First-principles data

When In6 Se7 in P21/m, No. 11 is calculated with r²SCAN, the shortest distance from Se to its first shell of neighbours is 2.655 Å and the longest distance from Se to its first shell of neighbours is 3.156 Å.
When PdNb2S3Se3 in Cm is calculated with PBE+D3(BJ), the shortest distance from Se to its first shell of neighbours is 2.453 Å and the longest distance from Se to its first shell of neighbours is 2.738 Å.